DFT results

crystal; space group; system; functional; remark; result
Zn2Cd2S3Se; #38; -; PBEsol; -; Debye temperature ΘD from the average sound velocity 258.5 K
Al2VTi5C4; #156; -; r2SCAN; -; density of electronic states g(E) within roughly 0.4 eV on either side of the Fermi level 0.345 states/eV per atom
ScPtPdZn; I-4m2; -; r2SCAN-L; -; "density of electronic states g(E) within roughly 0.2 eV on either side of the Fermi level 0.377 states/eV per atom; average Fermi velocity 5.734 10⁵ m/s"
HfCs2Br2I4; #12; -; PBEsol; -; static relative permittivity 8.5
Al4Ir6VTa; #139; +2.4% [001] uniaxial strain; rMS-RPBEl; -; "density of electronic states g(E) within roughly 0.4 eV on either side of the Fermi level 0.373 states/eV per atom; strain energy 6.138 meV/atom; longitudinal stress in uniaxial tension (+) or compression (−) 6.013 GPa"
NbK2AsO6; #225; -; PBEsol; -; "lowest optical phonon frequency at Γ (imaginary shown as negative) 193.6 cm⁻¹; average high-frequency dielectric constant 5.345; lattice thermal conductivity at 300 K, averaged over x, y and z 13.46 W/(m·K); average lattice thermal conductivity of the isotopically pure crystal at 300 K 13.56 W/(m·K); directionally averaged long-wavelength refractive index 2.312; birefringence Δn (ne − no) 0.000"
AlIn3P3Sb; Pm; -1.2% uniaxial strain along [100]; HSE06; -; computed band gap 0.95 eV
Ru2WNbTa2; #65; -3% [001] uniaxial strain; HSE06; -; lowest optical phonon frequency at Γ (imaginary shown as negative) 102.9 cm⁻¹
Ag4Ge2S4TeSe; #8; -; r2SCAN; -; conduction-band effective mass 0.14 m0
Pt5Se6Te4; #156; +2.25% [11-20] uniaxial strain; r2SCAN+SOC; -; density of electronic states g(E) within roughly 0.4 eV on either side of the Fermi level 0.316 states/eV per atom
Pd4Se3S5; #156; -; LDA; doubtful: it includes the strain energy of another functional's geometry; mixing energy relative to PdSe2 and PdS2 in the P-3m1 structure 2.201 meV/atom
Al2PtTi; #123; -; r2SCAN; -; ΔHf -0.76 eV atom⁻¹
AlCd2NaSe4; #82; at 2 GPa; GLLB-SC; -; computed Eg^dir 2.990 eV
SnNa2Cl4F2; #12; -; r2SCAN+D3(BJ)-ATM; -; conduction-band effective mass 0.65 m0
Zn2CuY3; #164; with the lattice vectors of Y3AuZn2; HSE12s; -; density of electronic states g(E) within roughly 0.2 eV on either side of the Fermi level 0.727 states/eV per atom
AgSeO3; #11; with the lattice vectors of AgTeO3; HSE06; -; computed band gap 2.18 eV